Computed values

[optB88-vdW] 2H-TaS₂ (space group P6₃/mmc, hexagonal), Te atom occupying a S lattice site, on 1 of 16 sublattice sites (remark: doubtful: the cells may differ in a second way, such as a distortion that only some of them made, so their differences needn't come from the stated change): substitutional energy = 1.66 eV
[HSE06 hybrid DFT] CaCu₂O₃ (space group Pmmn, orthorhombic), Sc atom occupying a Ca lattice site, on 1 of 8 sublattice sites (remark: doubtful: the cells may differ in a second way, such as a distortion that only some of them made, so their differences needn't come from the stated change): substitutional energy = -3.13 eV
[PET-OMAD-S (machine-learned potential)] MgPb₃Sn₂Te₆ (space group P1̄, triclinic), Sb atom occupying a Te lattice site (next to 3 Pb and 3 Sn), on 1 of 18 sublattice sites: substitutional energy = 0.78 eV
[PET-OMAD-S (machine-learned potential)] Sc₅Si₃ (space group P6₃/mcm, hexagonal), As atom occupying a Sc lattice site (8-fold site), on 1 of 20 sublattice sites: substitutional energy = 1.41 eV
[r2SCAN meta-GGA] Y₃Ag₃Al₈ (space group C2/m, monoclinic), Ge atom occupying an Al lattice site (5-fold site), on 1 of 16 sublattice sites: substitutional energy = 0.19 eV
[vdW-DF-cx] TaMoS₃Te (space group P2/m, monoclinic), W atom occupying a Mo lattice site, on 1 of 4 sublattice sites (remark: doubtful: it includes the strain energy of another functional's geometry): substitutional energy = 0.32 eV
[DFT (PBEsol)] Y₃CuO₆ (space group P1̄, triclinic), Sc atom occupying an Y lattice site (6-fold site), on 1 of 9 sublattice sites: substitutional energy = 0.22 eV
[HSE06 hybrid DFT] Nb₂Ni (space group I4/mcm, tetragonal), Zr atom occupying a Nb lattice site, on 1 of 16 sublattice sites: substitutional energy = -0.09 eV